DFT results

crystal; symmetry; system; functional; average nearest-neighbor outward relaxation at the defect site [Å]; maximum atomic displacement in the host lattice [Å]
RuCuAl2; P4/mmm; neutral Ru-on-Cu antisite, 32-atom cell; PBE; -0.019; 0.143
Pb5SnS4Se2; P1; neutral Pb vacancy (site 2 of 5), 36-atom cell; PBEsol; 0.061; 0.215
Hf2Se3Te; No. 156; neutral selenium antisite on the tellurium site (Se_Te), 24 atoms/cell; PBE+D3(BJ); -0.041; 0.041
TiHfCN; P4/mmm; neutral C-on-N antisite, under +0.5% of biaxial strain in the (001) plane (on the ordered crystal's own axes), 32-atom cell; PBE; -0.015; 0.056